Simulation summary

We ran ωB97M-V//PBE0-D3(BJ) on the gas-phase reaction Sr(NEtMe)2 → SrH(NEtMe) + MeN=CHMe (remark: not checked against measurements) and found that its reaction enthalpy at 298 K is 145.2 kJ/mol, its Gibbs energy of reaction at 298 K and 1 bar is 90 kJ/mol, its Gibbs energy of reaction at 500 K and 1 bar is 49 kJ/mol and its Gibbs energy of reaction at 700 K and 1 bar is 8 kJ/mol. When the recoil ejection of OH from the surface of rearranged form of amorphous SiO2 with OH (kick along the outward normal to the group OH as a whole, which has 1 O-Si bond to the surface and whose O lies 0.31 Å below the highest atom, 1.45 nm² cell at 0 K) is calculated with DFT (r2SCAN) (remark: not checked against measurements; a learned potential made the glass), the frozen-atom removal energy (to take neutral OH far away with every atom frozen) is 6.06 eV. When Hf on Mo's site in free-standing monolayer 2H-MoSe2 is calculated with hybrid DFT (HSE06) (remark: not checked against measurements), the formation energy when neutral (from hcp Hf and bcc Mo) is -0.43 eV. We ran rev-vdW-DF2 on r²SCAN+rVV10 geometries on the reaction Si-N + NH3 → Si-NH2 + H-N of one molecule with one Si-N bond in a-SiCN:H (39 at.% H, Si36N22C28H54) (at one 1.72 Å bond picked as typical, with the attacked Si bonded to 3 N and 1 C, and the leaving N to 1 H and 2 Si at angles of 118° and 128° to the bond) (remark: barely checked against measurements; the glass is a bond-switching model; other bonds change too; probably about 0.2 eV too low, to judge by coupled cluster on molecules; the highest of 2 saddles) and found that its transition-state energy (relative to the free gas and the empty glass) is 2.94 eV and its activation barrier (from the molecule's lowest state beside the bond) is 2.53 eV. When a Zn atom (bonded to 4 O; 3.38 Å from the defect) at an O vacancy holding one H (charge +1; as H on metal; the missing O was bonded to 3 In; nearest metals In at 1.9 Å, In at 2.1 Å, In at 2.1 Å, Zn at 3.2 Å and Zn at 3.4 Å) in reduced-density amorphous InGaZnO4 (ρ = 4.75 g cm⁻³) is calculated with HSE06 on r²SCAN geometries (remark: such values missed their lab check; a learned potential made the glass), the quadrupole coupling C_Q of ⁶⁷Zn is 37.1 MHz. We ran rev-vdW-DF2 on the band of the bend of OH bonded to two Hf (mixed with the bend of OH bonded to three Hf; the 4th highest in wavenumber of 5 such; one mode per cell) at the reacting site after the step O-H* + HfCl4 → O-HfCl3* + HCl on hydroxylated monoclinic HfO2(001) (bridging OH density 7.6 nm⁻²) (1.1 nm² cell) (remark: not checked against measurements; the product may have lower forms; less sure, as it couples to atoms that were held) and found that its infrared intensity (per cell, field normal to the surface) is 19 km/mol. We ran r²SCAN + Boltzmann transport on fcc Rh(100) slab with one Ta adsorbate atom per surface supercell (116 Å² surface cell) (remark: this method missed its lab check) and found that its diffuseness 1 - p of electron scattering (share of drift momentum lost, 0 if specular) is 0.548, its added resistivity times thickness per surface of a thick film is 3.65 μΩ cm nm, its diffuse-scattering cross-section per defect is 16.1 Å² and its rise in resistivity times thickness over the clean surface's, scaled to one defect per nm² is 1.07 μΩ cm nm. We ran DFT (PBEsol) on a superlattice built from repeated rutile TiO2/HfO2 (110) bilayers (2 and 2 cation planes in turn, stress-free, space group P-1) (remark: not checked against measurements) and found that its lowest zone-center optical phonon (48-atom cell, no LO-TO splitting) is 46 cm-1 and its highest zone-center optical phonon (48-atom cell, no LO-TO splitting) is 827 cm-1. When Fe(Si) in beta-Si3N4 (charge +1, spin 5/2, about Cs symmetry, nucleus: N with 2 Si at 1.74 Å and 1 Fe at 1.85 Å, 1.85 Å from the atom with the most spin) is calculated with hybrid DFT (HSE06) (remark: a state with opposed spins is lower; not HSE06's ground state), the isotropic ¹⁴N hyperfine coupling a is 2.25 MHz, the axial ¹⁴N hyperfine coupling b (A∥ = a + 2b) is -3.39 MHz, the quadrupole coupling eQVzz/h of ¹⁴N is 2.94 MHz, the field-gradient asymmetry η is 0.78, the net spin on the atom (in its Voronoi cell) is -0.183 electrons and the net p spin on the atom (in its PAW sphere) is -0.150 electrons. When the reaction SiH3I(a) → SiH3(a) + I(a) on PtSi(011), Si termination, b < a < c axis convention is calculated with RPBE//rev-vdW-DF2, the energy of the transition state relative to the gas-phase reactant is 0.45 eV. We ran HSE06-D3(BJ)//r²SCAN+rVV10 on HfI4 adsorbed on hydroxylated monoclinic ZrO2(-111), with 4.5 bridging OH per nm² (1.33 nm² cell) (remark: not checked against measurements; includes a rearrangement of the surface) and found that its molecular adsorption energy (negative if bound) is -4.13 eV. We ran r²SCAN + T-matrix and Boltzmann transport on As(N) in hexagonal GaN (charge +1, 1 unpaired electron, no free-carrier scattering, averaged over directions) (remark: this method missed its lab check on dopants that give free carriers; the defect's scattering is probably a little low; leaves out scattering by the defect's spin or reorientation; rough, as its electronic state depends on the k-points; sensitive to a small gap between the defect's levels) and found that its threshold defect concentration (lowering the lattice thermal conductivity at 300 K by 10%) is 3.6e+18 cm⁻³ and its threshold defect concentration (lowering the lattice thermal conductivity at 300 K by 50%) is 4.9e+19 cm⁻³. We ran rev-vdW-DF2 on the reaction SiI* → I* + Si* on Si-terminated tetragonal MoSi2(112) (remark: not checked against measurements; the surface itself rearranges) and found that its reaction energy (each species adsorbed separately) is -0.55 eV. We ran r²SCAN+rVV10//rev-vdW-DF2 on the reaction Mo((CH3)3CN)2(N(CH3)2)2(g) + 6 AlH3(N(CH3)3)(g) → Mo(s) + 6 AlH2(N(CH3)2)(g) + 4 N(CH3)3(g) + 3 C2H6(g) (remark: this method missed its lab check, putting depositions too far uphill) and found that its electronic reaction energy is 1.17 eV, its reaction free energy with each gas at 1 bar (200 °C) is -3.37 eV, its reaction free energy with each gas at 1 bar (300 °C) is -4.30 eV and its reaction free energy with each gas at 1 bar (400 °C) is -5.21 eV. When the gas-phase dissociation GaCpMe2⁺ → GaMe2 + Cp⁺ is calculated with ωB97M-V//ωB97X-D3(BJ) (remark: not checked against measurements), the dissociation energy at 0 K is 3.53 eV. When a pair of neutral K and Cr atoms in vacuum (lowest electronic state found, relative to the separate atoms) is calculated with scalar-relativistic PBE0 (remark: not checked against measurements), the interaction energy (1.8 Å apart) is 3.860 eV, the interaction energy (2 Å apart) is 1.977 eV, the interaction energy (2.2 Å apart) is 0.932 eV, the interaction energy (2.4 Å apart) is 0.289 eV, the interaction energy (2.6 Å apart) is -0.117 eV and the interaction energy (2.8 Å apart) is -0.364 eV. When the reaction MoCl5 → MoCl4* + Cl* at a full inhibitor layer of N,N-dimethylaniline (bound by PhNMe2 → C8H10N* + ½ H2; 2.0 per nm²), less one molecule per cell, on pristine W(110) (1.48 nm² cell, gas at 10 Pa) is calculated with transition-state theory on optB88-vdW//r²SCAN+rVV10 (remark: not checked against measurements; the product can fall back, so it assumes a further step that takes 1 s; with estimated vibrations), the log10 of the net rate per site in s⁻¹, ignoring competing reactions (250 °C) is -0.9, the log10 of the net rate per site in s⁻¹, ignoring competing reactions (400 °C) is -0.5 and the log10 of the net rate per site in s⁻¹, ignoring competing reactions (550 °C) is -0.2. We ran rev-vdW-DF2 on CNH2* → CNH* + H* on Al/Ni-terminated NiAl(110) and found that its N-H distance in the transition state (breaking bond) is 1.46 Å, its magnitude of the transition state's imaginary frequency (rigid slab) is 1275 cm-1, its net Bader charge on the adsorbate in the transition state is -1.61 e and its zero-point correction to the forward barrier is -0.18 eV. We ran RPBE + defect scattering theory on P on Ni's site in NiSi (Pnma) (remark: not checked against measurements) and found that its residual resistivity in the dilute limit (averaged over directions) is 30.9 μΩ cm per at.%. When Pd on Ir's site in fcc Ir (Fm-3m) is calculated with RPBE (remark: the same calculation in PBEsol missed its lab check), the relaxation volume is 0.7 Å³, the slope of the formation energy with tensile biaxial strain in the (111) plane is -22 meV/% and the slope of the formation energy with tensile strain under uniaxial stress along [100] is -7 meV/%. We ran r²SCAN-D4/SMD//B3LYP-D4 on the Mo–O bond-breaking reaction of the MoO3 model cluster MoO2(OH)-OMoO2OH with AcOH in water (3 further explicit waters, etchant at 1 mol/L, a path on which the metal first binds the new group) (remark: this method missed its lab check; the change with temperature is unreliable; rough, as its top isn't a saddle; B3LYP-D4 and ωB97M-V disagree, so the saddle may be misplaced; the metal has fewer neighbors than in many solids, so may react far more easily than its film; the metal may hold too few waters; ωB97M-V's barriers on metals are below measured ones; forms with a further bridge, which can be much lower, were left out) and found that its log10 of the Eyring rate per bond in s⁻¹ (80 °C, 1 mol/L of etchant) is 6.0. When a Si dangling bond (backed by one Ge, one O and one Si) near the interface of HfO2/SiO2 on Si0.75Ge0.25(001) strained to Si (0.6 Å into the Si0.75Ge0.25 from interface 1, the upper (001) face of Si0.75Ge0.25 against SiO2, total charge 0, reaction: Si-H + H2O → Si-OH + H2) is calculated with r²SCAN+rVV10 + transition-state theory with a kT/h prefactor (remark: one path at one site in one model; not checked against measurements), the log10 of the zero-point-corrected forward rate per second (at 125 °C) is -29.0 and the log10 of the zero-point-corrected forward rate per second (at 400 °C) is -11.7. We ran harmonic transition-state theory on RPBE//rev-vdW-DF2 on the splitting of surface-bound BHN(C(CH3)(NCH3))(CH3) into surface-bound BN(C(CH3)(NCH3))(CH3) and one hydrogen adatom on the (111) face of nickel and found that its log10 of the forward rate constant in s⁻¹ (200 °C) is 13.0, its log10 of the forward rate constant in s⁻¹ (300 °C) is 13.1, its log10 of the forward rate constant in s⁻¹ (400 °C) is 13.1 and its log10 of the backward rate constant in s⁻¹ (300 °C, per site at unit coverages) is 8.9. When interstitial H near the strained-Si0.5Ge0.5/Si(001) interface (pseudomorphic) (4.2 Å into the Si0.5Ge0.5 from interface 1, bonded to 2 Si at charge +1, bonded to 1 Si at charge -1) is calculated with TASK (remark: one site in one model; the same calculation in HSE06 missed its lab check), the transition level above valence band of Si0.5Ge0.5 (+1/-1) is 0.14 eV. When C in the Σ7 (0001) twist grain boundary of HCP Ru (one solute atom per 1.33 nm²) is calculated with DFT (r2SCAN) (remark: this method missed its lab check), the segregation energy from an interstitial site in bulk Ru (negative if bound) (most stable site) is -1.36 eV. We ran ωB97M-V//r²SCAN+rVV10 on the etch step (*Si)2(*SiH)SiH + HBr(g) → (*Si)(*SiH)SiHBr + *SiH (HBr breaking the Si-Si back bond) on dimer-reconstructed Si(100)-(2×1) surface with each dimer atom capped by one H (1.18 nm² cell) (remark: not checked against measurements) and found that its adsorption energy before reaction (negative if bound) is -0.18 eV and its reaction energy (from the separated reactants to the product) is -0.33 eV. When an O atom (neighbours In at 2.11 Å (which has 5 O), In at 2.23 Å (4 O), In at 2.25 Å (5 O), In at 2.34 Å (5 O); 2.09 Å from the defect) at an O vacancy (charge +2; the missing O was bonded to 4 In; nearest metals In at 2.1 Å, In at 2.3 Å, In at 2.7 Å, In at 2.9 Å and In at 3.2 Å) in amorphous In-Ga-Zn oxide (In:Ga:Zn = 10:1:1) is calculated with LAK with a full core hole on r²SCAN geometries (remark: such values missed their lab check; a learned potential made the glass), the shift of the onset of the O K-edge absorption (relative to the same atom without the defect) is 0.16 eV and the shift of the centroid of the O K-edge absorption (relative to the same atom without the defect) is 0.01 eV. We ran a collision-limit estimate on ωB97M-V//PBE0-D3(BJ) on the gas-phase reaction WCl(OiPr)5 → W(OiPr)5 + Cl (remark: not checked against measurements) and found that its log10 of an upper bound on the high-pressure rate constant in s⁻¹ (200 °C) is -18.5, its log10 of an upper bound on the high-pressure rate constant in s⁻¹ (300 °C) is -12.2 and its log10 of an upper bound on the high-pressure rate constant in s⁻¹ (400 °C) is -7.8. We ran scalar-relativistic ωB97M-V on an isolated pair of neutral Nb and Ir atoms (lowest electronic state found, relative to the separate atoms) (remark: not checked against measurements; lacks spin-orbit coupling, which matters here) and found that its interaction energy (1.1 Å apart) is 137.8 eV, its interaction energy (1.2 Å apart) is 82.33 eV, its interaction energy (1.3 Å apart) is 47.97 eV, its interaction energy (1.4 Å apart) is 26.47 eV, its interaction energy (1.5 Å apart) is 13.27 eV and its interaction energy (1.6 Å apart) is 5.273 eV. When the gas-phase dissociative ionization e⁻ + SiEt(NMe2) → SiEt + NMe2⁺ + 2 e⁻ is calculated with ωB97M-V//ωB97X-D3(BJ) (remark: not checked against measurements; a ground state's spin is unsure; the ion is taken intact, though it has a lower isomer), the thermochemical threshold energy at 0 K is 12.86 eV. We ran rev-vdW-DF2 on the reaction Sc(N(CH3)2)3* → Sc(N(CH3)2)2* + N(CH3)2* on Al/Sc-terminated Al3Sc(111) (remark: this method puts whole depositions too far uphill) and found that its reaction energy (each species adsorbed separately) is 0.18 eV. We ran r²SCAN-D4//ωB97X-D3(BJ) on dissociative electron capture by gaseous Co(SiCl3)(CO) to form the Co(CO)⁻ anion and neutral SiCl3 (remark: not checked against measurements) and found that its thermochemical threshold energy at 0 K is 1.75 eV.